Computed values

HSE06, of the electrons alone, at long wavelengths predicts that β-aluminum titanate (Cmcm) has a birefringence Δn of 0.090 and a n of 1.905. As measured, it has a refractive index of 2.025 (at 589 nm, least principal value).
r2SCAN predicts that Nd2GeO5 (P21/c) has a crystal density of 6.31 g/cm³ and an energy relative to the most stable decomposition products of -16 meV/atom. Experiment gives Nd2GeO5 (phase not stated) a density of 6.55 g/cm³.